Calculated properties

1. chlorinated monoclinic HfO2(-111), with 9.2 Cl per nm², reaction Hf(C2H5)2* + Cl* + C2H6(g) → Hf(C2H5)3* + HCl(g) at a top Hf atom (originally bonded to 4 O and 3 Cl), 1.31 nm² cell: ωB97M-V//r2SCAN+rVV10 (remark: not checked against measurements; includes the strain of a crowded layer; may include a rearrangement of the surface) energy of reaction for ligand uptake 2.57 eV
2. 5-coordinate surface site on α-AlF₃(011̄2), reaction Al* + F* + Hacac(g) → Al(acac)* + HF(g) at a top Al atom (originally bonded to 5 F), A = 1.92 nm² per surface cell: r2SCAN+rVV10 (remark: not checked against measurements) energy of reaction for ligand uptake -1.24 eV
3. clean wurtzite ZnO(101̄0) surface, reaction Zn* + Hdmae(g) → Zn(dmae)* + H* (on O) (dmae = 2-dimethylaminoethoxide) at a top Zn atom (originally bonded to 3 O), A = 1.34 nm² per surface cell: rev-vdW-DF2//r2SCAN+rVV10 (remark: not checked against measurements) energy of reaction for ligand uptake -2.05 eV
4. β-ZrF4(-111), reaction Zr(CH3)2* + F* + Al(CH3)3(g) → Zr(CH3)3* + AlF(CH3)2(g) at a top Zr atom (originally bonded to 6 F), 1.80 nm² cell: rev-vdW-DF2//r2SCAN+rVV10 (remark: not checked against measurements) energy of reaction for ligand uptake 0.57 eV
5. δ-phase ZnCl₂(100), reaction Zn* + PMe3(g) → Zn(PMe3)* at a top Zn atom (originally bonded to 4 Cl), A = 1.82 nm² per surface cell: ωB97M-V//r2SCAN+rVV10 (remark: not checked against measurements) energy of reaction for ligand uptake -1.06 eV
6. sixfold-coordinated site on ScF₃(100), reaction ScCl2* + F* + HCl(g) → ScCl3* + HF(g) at a top Sc atom (originally bonded to 6 F), A = 1.62 nm² per surface cell: r2SCAN+rVV10 (remark: not checked against measurements; a state may be metastable) energy of reaction for ligand uptake 0.60 eV
7. HfF₄ (100) surface, reaction Hf(CH3)3* + F* + CH4(g) → Hf(CH3)4* + HF(g) at a top Hf atom (originally bonded to 6 F), A = 1.52 nm² per surface cell: RPBE//r2SCAN+rVV10 (remark: not checked against measurements) energy of reaction for ligand uptake 3.12 eV
8. LaF3(0001), reaction LaI* + F* + HI(g) → LaI2* + HF(g) at a top La atom (originally bonded to 9 F), 1.33 nm² cell: RPBE//r2SCAN+rVV10 (remark: not checked against measurements) energy of reaction for ligand uptake 0.21 eV
9. InF₃ (011̄2) surface, reaction In* + F* + H2(g) → InH* + HF(g) at a top In atom (originally bonded to 6 F), A = 1.17 nm² per surface cell: RPBE//r2SCAN+rVV10 (remark: not checked against measurements; a state may be metastable) energy of reaction for ligand uptake 0.98 eV
10. LiF (100) surface, reaction Li* + F* + Zn(C2H5)2(g) → Li(C2H5)* + ZnF(C2H5)(g) at a top Li atom (originally bonded to 5 F), A = 1.18 nm² per surface cell: rev-vdW-DF2//r2SCAN+rVV10 (remark: not checked against measurements) energy of reaction for ligand uptake 2.52 eV
11. Y₂O₃(111) (bixbyite, Ia-3, fluorinated surface, 3.1 F/nm²), reaction Y(hfac)* + F* + Hhfac(g) → Y(hfac)2* + HF(g) at a top Y atom (originally bonded to 3 O and 3 F), A = 1.94 nm² per surface cell: RPBE//r2SCAN+rVV10 (remark: not checked against measurements; a state may be metastable) energy of reaction for ligand uptake 1.02 eV
12. MgCl2(10-14), reaction Mg(NMe3)* + NMe3(g) → Mg(NMe3)2* at a top Mg atom (originally bonded to 5 Cl), 1.56 nm² cell: r2SCAN+rVV10 (remark: not checked against measurements; a state may be metastable) energy of reaction for ligand uptake -0.21 eV
13. adatom on Ir(111), reaction IrCl2(CO)* + CO(g) → IrCl2(CO)2* at the added Ir atom (originally bonded to 3 Ir), A = 1.59 nm² per surface cell: r2SCAN+rVV10 (remark: not checked against measurements; a state may be metastable) energy of reaction for ligand uptake -1.87 eV
14. fluorinated (1̄11) facet of m-ZrO₂ carrying 18.0 F per square nanometre, reaction Zr(C2H5)3* + F* + C2H6(g) → Zr(C2H5)4* + HF(g) at a top Zr atom (originally bonded to already come out onto the surface, 6.4 Å from its site, and has 6 F), reconstructed surface, 1.33 nm² cell: rev-vdW-DF2//r2SCAN+rVV10 (remark: not checked against measurements; includes a rearrangement of the surface; the surface has many rebuilt forms, and lower ones may exist; the surface is metastable, as it has a lower form) energy of reaction for ligand uptake 2.74 eV
15. amorphous Al₂O₃ (7.2 F nm⁻²), reaction Al(CH3)2* + F* + CH4(g) → Al(CH3)3* + HF(g) at a top Al atom (originally bonded to 2 O and 2 F), A = 1.11 nm² per surface cell: ωB97M-V//r2SCAN+rVV10 (remark: not checked against measurements; a state may be metastable; one patch of a glass that a learned potential made; the surface is metastable, as it has a lower form) energy of reaction for ligand uptake 3.22 eV
16. unmodified β-Ga₂O₃(010) surface, reaction Ga(OCH3)2* + CH3OH(g) → Ga(OCH3)3* + H* (on O) at a top Ga atom (originally bonded to 3 O), A = 1.37 nm² per surface cell: rev-vdW-DF2//r2SCAN+rVV10 (remark: not checked against measurements; the surface is metastable, as it has a lower form) energy of reaction for ligand uptake -1.22 eV